Computed values

| formula | space group | case | functional | bulk modulus B [GPa] |
|---|---|---|---|---|
| Ti2FeIr2PdTl2 | #115 | - | HSE | 192 |
| Sn2HfO4 | #135 | - | MACE-MPA-0 (machine-learned potential) | 55 |
| ZrGaAl2 | P4/mmm | - | r²SCAN | 107 |
| MgMnRh2 | #225 | cell parameters taken from MgTaRh2 | r²SCAN | 108 |
| Mg2SiTe4 | #121 | - | optPBE-vdW | 24 |
| CdSbSe2Cl | #12 | cell parameters taken from CdSbS2Cl | r²SCAN | 53 |
| β-Al2TiO5 | #63 | - | r²SCAN | 203 |
| Ti4IrRh3As4 | #215 | cell parameters taken from Hf4IrRh3As4 | r²SCAN | 112 |
| HfTa3Cr4 | #123 | - | PET-OMat-S (machine-learned potential) | 179 |
| WMoCo8Al2 | #156 | - | SevenNet-l3i5 (machine-learned potential) | 202 |
| Hf4AuCu2Ga | R-3m | - | HSE | 136 |
| Y2CuZn4Ga3 | #115 | - | GGA-PBEsol | 93 |